Simulation summary

F/Ir(111) with 3.9 F atoms nm⁻² adsorbed on the originally clean surface, 0.76 nm² slab cell; r2SCAN+rVV10 (remark: from a provisional projection); mean ICOHP of the intact Ir–Ir back bonds before modification, for surface Ir bonded to 1 F of the added atoms: -1.53 eV; avg. ICOHP (Ir–Ir back bonds, intact), after modification, surface Ir bound to 1 added F: -1.44 eV